Calculations on the (010) surface of WMo [Cmme] (6.7 Å film) with optB88-vdW (remark: doubtful: it includes the strain energy of another functional's geometry) yield a surface energy of 3.33 J/m2.

Calculations on the (1 1 0) MgAu8Ga2 surface [#12] (7.7 Å film) with MS0 (remark: doubtful: it includes the strain energy of another functional's geometry) yield a surface energy of 1.03 J/m2.

With DFT (LDA), we obtain for the (1 0 0) CaY2Zn2 surface [#127] (12.3 Å film) (remark: doubtful: it includes the strain energy of another functional's geometry) a surface energy of 0.99 J/m2.

Calculations on the (110) surface of MoCo8 [I4/mmm] (15.8 Å film) with DFT-r2SCAN (remark: doubtful) yield a surface energy of 2.37 J/m2.

With DFT-HSE06, we obtain for the (0 0 1) Mg3Pd3Ga2 surface [#63] (6.5 Å film) (remark: doubtful: it includes the strain energy of another functional's geometry) a surface energy of 0.96 J/m2.

With DFT-HSE06, we obtain for the (1 1 0) CaY2Au2CuIn3 surface [#38] (5.4 Å film) (remark: doubtful: it includes the strain energy of another functional's geometry) a surface energy of 1.13 J/m2.

With HSE12+SOC, we obtain for the (1 0 0) ThNCl surface [#129] (12.1 Å film) (remark: doubtful: it includes the strain energy of another functional's geometry) a surface energy of 0.93 J/m2.

Calculations on the (0 1 0) Co5PdNi6 surface [#65] (15.7 Å film) with DFT-PBEsol yield a surface energy of 2.92 J/m2.

With DFT-r2SCAN, we obtain for the (100) surface of SrAg2GaS4 [I-42m] (10.1 Å film) (remark: doubtful: the cells may differ in a second way, such as a distortion that only some of them made, so their differences needn't come from the stated change) a surface energy of 0.47 J/m2.

With HISS, we obtain for the (10-10) ZrCu3 surface [#194] (9.7 Å film) (remark: doubtful: it includes the strain energy of another functional's geometry) a surface energy of 1.49 J/m2.

With WC, we obtain for the (1 1 0) ordered Cd0.5Zn0.5S surface [#33] (10.3 Å film) (remark: doubtful: it includes the strain energy of another functional's geometry) a surface energy of 0.77 J/m2.

Calculations on the (10-10) LiTl2TiCl6 surface [#148] (8.0 Å film) with r2SCAN+rVV10 (remark: doubtful: it includes the strain energy of another functional's geometry) yield a surface energy of 0.39 J/m2.